First-principles data

formula  space group  functional  remark  heat of formation [eV per atom]
rhombohedral Mg$_5$Zn$_2$Se$_3$Te$_4$  R3m, no. 160  PBEsol  -  -0.85
cubic Fr$_2$KGaCl$_6$ (francium potassium gallium chloride)  Fm$\bar{3}$m, no. 225  SCAN  -  -1.91
monoclinic Pt-Zn-Ag compound PtZn$_2$Ag$_2$  Cm, no. 8  r2SCAN  -  -0.21
Al5NPSb3  Cm  PBEsol  -  -0.25
rhombohedral CdBe$_4$SSe$_4$  R3m, no. 160  TPSS  -  -0.75
BaGa2In2O7  R32  PBEsol  -  -1.72
tetragonal NaLaHf$_2$O$_6$ (sodium lanthanum hafnium oxide)  P4/mmm, no. 123  PBEsol  -  -3.25
Al2PAs  Pmn21  PBEsol  -  -0.50
Mn3Fe4  I4/mmm  PBEsol  -  0.06
tetragonal Mn-Au-Al compound MnAu$_5$Al  P4/mmm, no. 123  r2SCAN  -  -0.25
rhombohedral ordered Cd$_{0.875}$Zn$_{0.125}$Se$_{0.125}$Te$_{0.875}$  R3m, no. 160  SevenNet-0 (machine-learned potential)  -  -0.49
tetragonal Ca-Sr-Pd compound CaSr$_3$Pd  I4mm, no. 107  PET-MAD-S 1.6 (machine-learned potential)  -  -0.27
monoclinic PbCdSe$_2$ (lead cadmium selenide)  C2/m, no. 12  LDA  doubtful: it includes the strain energy of another functional's geometry  -0.51
tetragonal In-Ga compound InGa$_2$  I4/mmm, no. 139  PBEsol  -  0.04
tetragonal CuAsN$_2$  I$\bar{4}$2d, no. 122  LDA  doubtful: it includes the strain energy of another functional's geometry  0.24
orthorhombic Ta$_2$NbC$_3$ (tantalum niobium carbide)  Cmmm, no. 65  PBEsol  -  -0.67
rhombohedral Sn$_2$LaTaO$_6$ (tin lanthanum tantalum oxide)  R$\bar{3}$, no. 148  r2SCAN  -  -2.50
tetragonal AuAlSiO$_4$  I$\bar{4}$, no. 82  LDA  doubtful: it includes the strain energy of another functional's geometry  -2.35
NbCoNi2Al4  P4/mmm  LAK  doubtful: it includes the strain energy of another functional's geometry  -0.42
tetragonal LiCd$_2$ScTe$_4$ (lithium cadmium scandium telluride)  I$\bar{4}$2m, no. 121  HSE06  doubtful: it includes the strain energy of another functional's geometry  -0.88
hexagonal TiCr$_2$AlC$_2$ (titanium chromium aluminum carbide)  P6$_3$/mmc, no. 194  r²SCAN+rVV10  -  -0.46
monoclinic AuAgCl$_5$ (gold silver chloride)  C2/m, no. 12  PBEsol  -  -0.36
monoclinic LaSc$_3$As$_4$Se$_4$  Pm, no. 6  N12  -  -1.21
tetragonal Mg$_4$MnSe$_4$Te  I$\bar{4}$, no. 82  BEEF-vdW  doubtful: it includes the strain energy of another functional's geometry  -1.04
orthorhombic Ta-W-Ru compound Ta$_6$W$_5$Ru  Immm, no. 71  HSE06  -  -0.21
monoclinic Cs$_2$CaCu$_2$S$_4$ (cesium calcium copper sulfide)  C2/m, no. 12  HSE06  -  -0.97
WTiTe4  Cm  r²SCAN+SOC  doubtful: it includes the strain energy of another functional's geometry  -0.33
rhombohedral ordered Hg$_{0.8}$Cd$_{0.2}$Se$_{0.4}$Te$_{0.6}$  R3m, no. 160  r2SCAN  -  -0.29
Pb4N2HBr  R-3m  r2SCAN  -  0.20
Sc2Ti2O7  Fd-3m  HSE06  -  -3.42
monoclinic ordered Mg$_{0.5}$Hg$_{0.5}$S  Cm, no. 8  PET-OMat-S (machine-learned potential)  -  -0.77
triclinic Zn$_3$Cd$_3$S$_5$Se  P1, no. 1  PBEsol  -  -0.69